Simulation summary

Task: estimate the LAK result for ZrSnO4 (001) in I41/amd (6.9 Å thick film) (remark: doubtful: it includes the strain energy of another functional's geometry).
Answer: surface energy 2.32 J/m²

Q: What does PET-OMat-S (machine-learned potential) give for the (010) surface of B3SbAs2 in Imm2 (20.9 Å film)?
A: The surface energy is 1.48 J/m².

Q: What does r2SCAN give for the (11-20) surface of B2NP in R3m (4.3 Å film)?
A: The surface energy is 1.01 J/m².

Task: estimate the PET-OMat-S (machine-learned potential) result for MoGeSi (100) in Pmn21 (5.1 Å thick film).
Answer: surface energy 1.86 J/m²

Task: estimate the PBEsol result for corundum-type In2O3 (0001) in R-3c (4.9 Å thick film).
Answer: surface energy 1.25 J/m²

Task: estimate the PBEsol+D3(BJ) result for Cs2HF (11-20) in R-3m (4.4 Å thick film) (remark: doubtful: it includes the strain energy of another functional's geometry).
Answer: surface energy 0.27 J/m²

Task: estimate the PBE result for the (010) facet of arsenopyrite (FeAsS) (11.2 Å thick film) (remark: doubtful: it includes the strain energy of another functional's geometry).
Answer: surface energy 1.16 J/m²

Task: estimate the PBEsol result for ZnO (100) in P42/mnm (5.5 Å thick film).
Answer: surface energy 0.62 J/m²

Q: What does PBEsol give for AlInO3 (10-10) in P63/mmc (11.3 Å thick film)?
A: The surface energy is 1.08 J/m².

Task: estimate the r²SCAN+D3(BJ) result for Li5NCl2 (11-20) in R-3m (3.6 Å thick film).
Answer: surface energy 0.56 J/m²

Q: What does PET-MAD-S 1.6 (machine-learned potential) give for hcp Rh (11-20) in P63/mmc (9.5 Å thick film)?
A: The surface energy is 2.58 J/m².

Q: What does PET-OMat-S (machine-learned potential) give for GaAlP2 (11-20) in R3m (9.6 Å thick film)?
A: The surface energy is 0.83 J/m².

Task: estimate the PET-MAD-S 1.6 (machine-learned potential) result for NbP (110) in I41md (10.6 Å thick film).
Answer: surface energy 2.21 J/m²

Q: What does PBEsol give for Al2CO (11-20) in R3m (4.8 Å thick film)?
A: The surface energy is 1.61 J/m².

Q: What does PET-OMat-S (machine-learned potential) give for the (11-20) surface of GeSiCSn in P3m1 (7.4 Å film)?
A: The surface energy is 0.79 J/m².

Q: What does PBEsol give for GaAlS3 (010) in Cm (5.4 Å thick film)?
A: The surface energy is 0.35 J/m².